First-principles data

| compound | space group | case | method | remark | result |
|---|---|---|---|---|---|
| W_3 cluster on monolayer MoTe₂ | - | lowest flat-lying form | r2SCAN+rVV10 | the flat form isn't level | minimum intra-cluster W-W bond length 2.21 Å; nearest-neighbor distance to a surface Te atom 2.66 Å; total Bader charge of the cluster 0.60 e; μ_spin(cluster), Hirshfeld 0.0 μ_B; E_adh (vs. isolated cluster at its as-adsorbed geometry, positive if bound) 3.49 eV |
| InGaZnO₄ (indium gallium zinc oxide) | P2/m, #10 | phosphorus on the oxygen site, with its cations ordered, on the O site with 3 In + 1 Zn neighbours at a mean 2.12 Å, net spin 1 μB at charge +4 and 0 μB at charge +3 | HSE06 | it has rearranged away from the named sites; one charge is never the lowest (negative U); an unsure charge correction | ΔQ (+4/+3) 7.57 amu^½ Å; largest atom displacement on changing charge state, +4/+3 0.85 Å |
| adsorbed HN(CH₃)₂ on silicon-terminated MoSi₂(10-11) (hexagonal polymorph) | - | - | optB88-vdW//rev-vdW-DF2 | the same calculation in rev-vdW-DF2 missed its lab check on binding energies | harmonic free energy of adsorption at 10 Pa and 200 °C 0.05 eV; harmonic free energy of adsorption at 10 Pa and 300 °C 0.31 eV; harmonic free energy of adsorption at 10 Pa and 400 °C 0.57 eV |
| surface reaction CH₂CCCCH(ads) + O(ads) → CHCCCCH(ads) + OH(ads) on Mo(110) | - | - | rev-vdW-DF2 | this method missed its lab check | activation barrier from reactants adsorbed at infinite separation 1.47 eV |
| α-cristobalite SiO2(101) with 4.9 single silanols per nm² | - | reaction O-SiMe2(NMe2)* + NH2 → O-SiMe2(NMeCH2)* + NH3 (hydrogen abstraction by a radical; following O-H* + SiMe2(NMe2)2 → O-SiMe2(NMe2)* + HNMe2; the grafted Si is bonded to one O of the surface), 1.63 nm² cell | transition-state theory on ωB97M-V//r2SCAN+rVV10 | not checked against measurements; depends on whether the radical takes a hydrogen bond | common logarithm of the barrier-crossing frequency per free site, in s⁻¹, from the gas at 1 Torr and 100 °C 0.5; common logarithm of the barrier-crossing frequency per free site, in s⁻¹, from the gas at 1 Torr and 200 °C 1.1; common logarithm of the barrier-crossing frequency per free site, in s⁻¹, from the gas at 1 Torr and 300 °C 1.5; common logarithm of the barrier-crossing frequency per free site, in s⁻¹, from the gas at 1 Torr and 400 °C 1.8 |
| gaseous Cu(CNMe) | - | name: (methyl isocyanide)copper | ωB97M-V without VV10//ωB97X-D3(BJ) | - | μ_tot 7.81 D |
| diamond cubic Si | Fd-3m | Ge on Si's site next to interstitial C, charge +1, spin 1/2, about Cs symmetry, nucleus: Ge with 4 Si at 2.41 to 2.50 Å, part of the defect, 3.81 Å from the atom with the most spin | HSE06 | sensitive to the k-mesh; the isotropic part lacks core polarization | a_iso(⁷³Ge) 0.98 MHz; ⁷³Ge dipolar hyperfine constant T (A∥ = a_iso + 2T) -0.05 MHz |
| sulfur substituted for silicon at the (110) twin boundary in MnP-structured NiSi | - | 2.94 solute atoms per nm² | PBEsol + Landauer transport | the same calculation in r2SCAN missed its lab check on pure metals' clean boundaries; may not be converged | ΔRA relative to the clean boundary 0.4 fΩ m²; Sharvin-corrected specific resistance 1.55 fΩ m²; average reflection probability R 48.9 %; specific Landauer conductance (per unit area) 0.3149 ×10¹⁵ S/m² |
| Ru2Si | Pnma | Si on Ru's site, the 4c Ru site whose nearest neighbor is Si at 2.44 Å | LAK + defect scattering theory | not checked against measurements | direction-averaged residual resistivity per atomic percent in the dilute limit 59.6 μΩ cm per at.% |
| P2 Sc3 | Pnma, #62 | - | rev-vdW-DF2 | - | highest phonon wavenumber, LO-TO splitting not included 352 1/cm; E_ZPE 0.043 eV atom⁻¹; S_vib at 298 K per mole of formula units 126.7 J/(mol K) |
| amorphous In-Ga-Zn oxide (In:Ga:Zn = 10:1:1) | - | O atom (neighbours Zn at 1.92 Å (which has 4 O), In at 2.07 Å (6 O), In at 2.11 Å (6 O)), defect-free, quenched sample 3, 1 eV broadening, energy scale calibrated to ZnO's measured peak | r2SCAN with half a core hole | not checked against measurements; a learned potential made the glass | oxygen K-edge photoabsorption cross section at peak 1 of 5 0.90 Mb; oxygen K-edge photoabsorption cross section at peak 2 of 5 0.62 Mb; absolute height of the 3rd of 5 oxygen K-edge absorption peaks 0.97 Mb; σ_peak (O K-edge, peak 4 of 5) 0.78 Mb; σ_peak (O K-edge, peak 5 of 5) 0.58 Mb |
| ferroelectric Pca2_1 Hf₀.₅Zr₀.₅O₂(001) film sandwiched between Ir(110) electrodes under short-circuit conditions | - | 8 cation planes thick, ordered alloy, fcc Ir strained to fit the film, abrupt single-domain model, polarization counted from cubic fluorite | r2SCAN+rVV10 | not checked against measurements | minimum principal strain of the electrode matched to the film (tensile positive) -3.6 %; maximum principal strain of the electrode matched to the film (tensile positive) -1.8 % |
| amorphous indium-gallium oxide (1:5 In:Ga) | - | Ga atom (bonded to 4 O; 3.79 Å from the defect) at an O vacancy (charge 0; the missing O was bonded to 3 Ga; nearest metals Ga at 1.5 Å, Ga at 1.8 Å, Ga at 2.1 Å, Ga at 3.2 Å and Ga at 3.5 Å) | LAK on r2SCAN geometries | such values missed their lab check; a learned potential made the glass; the sign means little, as η is near 1 | nuclear quadrupole coupling constant C_Q of ⁷¹Ga 7.5 MHz |
| CH₃C(C)CC(CH₂)CH₂* → CH₃C(C)CC(CH)CH₂* + H* on Ru(10-15) | - | - | r2SCAN+rVV10//rev-vdW-DF2 | not checked against measurements | ΔE_rxn (species adsorbed separately) -0.15 eV |
| Si–O bond cleavage in SiF₃-OSi(OH)₃ (a cluster model of SiO₂) by HCl in aqueous solution | - | 3 further explicit waters, etchant at 1 mol/L, its parts already together, associative path | ωB97M-V/SMD//B3LYP-D4 | this method missed its lab check; in ωB97M-V/SMD it lies below a neighboring minimum, so is no barrier from that side | free energy of the hydrogen-transfer transition state TS2 with respect to the isolated reactants at 25 °C 47.4 kJ mol⁻¹ |
| monoclinic hafnium(IV) oxide | P2₁/c, #14 | hydrogen interstitial next to a hydrogen interstitial, in its lowest form at each charge | HSE06 | not checked against measurements | Ω_rel at q = 0 3.1 Å³; slope of the defect formation energy versus biaxial strain in the (001) plane (tensile positive) for charge state 0 -74 meV/%; strain derivative of the defect formation energy under uniaxial tension along [100], charge state 0 -5 meV/% |